{"formula": "Co₆Zr₃Ge₂", "sg": "No. 229", "xc": "r2SCAN meta-GGA", "V/N [Å^3/atom]": 14.4}
{"formula": "Sr2Ag3Al4Sn", "sg": "P-4m2", "xc": "r2SCAN meta-GGA", "CIELAB lightness L*": 80, "CIELAB a*": 1, "CIELAB yellow-blue coordinate b*": 3, "chroma in the CIE L*a*b* colour space": 3}
{"formula": "LaIrSb", "sg": "Pnma", "xc": "r2SCAN meta-GGA", "position of the reflectivity dip [nm]": 560, "minimum reflectance of the dip [%]": 38}
{"formula": "Ni₆Ce₃Si₂", "sg": "No. 229", "xc": "r2SCAN meta-GGA", "magnetic moment per atom [Bohr magnetons per atom]": 0.27}
{"formula": "Ni₃MnLa₂Ge₄", "sg": "No. 115", "xc": "r2SCAN meta-GGA", "shortest Ni–Ge distance [Å]": 2.40, "shortest Mn–Ge distance [Å]": 2.52, "shortest La–Ge distance [Å]": 3.20}
{"formula": "C₃₂H₂₈MnO₁₀", "sg": "No. 2", "xc": "r²SCAN+rVV10", "Vzz at the Mn nucleus [×10²¹ V/m²]": 2.83, "asymmetry parameter of the electric field gradient at Mn": 0.97, "Mn quadrupolar coupling constant CQ (absolute value) [MHz]": 22.6, "highest zero-field quadrupole resonance frequency of the Mn nuclei [MHz]": 6.01}
{"formula": "half-Heusler PbAuGd", "xc": "r2SCAN meta-GGA", "logarithmic volume derivative of the magnetic moment": 0.03, "bulk modulus (K) [GPa]": 77.5}
{"formula": "VTi₂C₃", "sg": "No. 71", "xc": "r2SCAN meta-GGA", "⟨ε2^inter⟩ (800–2500 nm)": 14}
{"formula": "Al₉Au₄La₁₁", "sg": "No. 65", "xc": "r2SCAN meta-GGA", "Al–Al nearest-neighbor distance [Å]": 2.87, "shortest Au–Al distance [Å]": 2.93, "shortest La–Au distance [Å]": 3.06, "shortest La–Al distance [Å]": 3.31}
{"formula": "MgPbCs₂Br₆", "sg": "No. 225", "xc": "r²SCAN+rVV10", "splitting of the top two valence bands [eV]": 0.20}
{"formula": "EuI₂", "sg": "No. 62", "xc": "r²SCAN+rVV10", "DOS effective mass md* of the conduction band [m0]": 0.49, "effective density of states for electrons at T = 300 K [cm^-3]": 8.5e+18, "spacing of the two lowest conduction bands in the spin channel of the CBM [eV]": 0.10, "exchange splitting between the conduction band minima of the two spin channels [eV]": 0.50, "mh* (DOS) [m0]": 22, "Nv at 300 K [cm^-3]": 2.6e+21}
{"formula": "HfZrO4", "sg": "I41md", "xc": "r²SCAN shifted to the HSE06 gap", "ordinary index no at 589 nm (E ⊥ c)": 2.04, "index of refraction along c at a wavelength of 589 nm": 2.15}